An O$_{i}$ center in α-Ga$_{4}$GeO$_{8}$ (C2/m) was studied in r²SCAN with HSE06 band edges, where its ZPL position for electron capture by a center of charge +1 equals 2.76 eV and its reorganization energy for electron capture by the q = +1 defect equals 2.04 eV.
Within r²SCAN with HSE06 band edges, O vacancy in Sr3Sc2O6 (I4/mmm) (site 8g at 0 0.5 0.08) (remark: further charges may be stable) is found to have a ZPL for capture of a valence-band hole (initial charge state +1) of 2.88 eV, a relaxation energy for hole capture in charge state +1 of 1.16 eV, a mean energy of the phonons coupled to hole capture by a centre of charge +1 of 53 meV, a lower limit on the Huang–Rhys factor for hole capture by a center of charge +1 of 21.8, a classical barrier height E$_{b}$ for nonradiative h⁺ capture at q = +1 of 0.63 eV and a PL peak position for radiative hole capture by the +1 charge state of 1.72 eV.
Within r²SCAN with HSE06 band edges, a B$_{Al}$ center in monoclinic Al$_{7}$BN$_{8}$ (Cm) (2a site at (0.52, 0, 0.0)) (remark: further charges may be stable) is found to have a ZPL position for electron capture by a center of charge +1 of 4.04 eV, a reorganization energy for electron capture by the q = +1 defect of 1.14 eV, a mean phonon energy E$_{ph}$ for capture of an electron by the +1 charge state of 79 meV, a lower limit of the Huang-Rhys parameter for electron capture at q = +1 of 14.5, a classical electron capture barrier for charge state +1 of 1.84 eV and a peak emission energy E$_{em}$ for electron capture at charge +1 (if radiative) of 2.90 eV.
Within r²SCAN with HSE06 band edges, an Al$_{Pb}$ center in orthorhombic Rb$_{2}$PbO$_{3}$ (Pnma) is found to have a ZPL for capture of a valence-band hole (initial charge state -1) of 1.93 eV, a relaxation energy for hole capture in charge state -1 of 0.84 eV, a mean energy of the phonons coupled to hole capture by a centre of charge -1 of 29 meV, a lower limit on the Huang–Rhys factor for hole capture by a center of charge -1 of 28.7, a classical barrier height E$_{b}$ for nonradiative h⁺ capture at q = -1 of 0.35 eV and a PL peak position for radiative hole capture by the -1 charge state of 1.09 eV.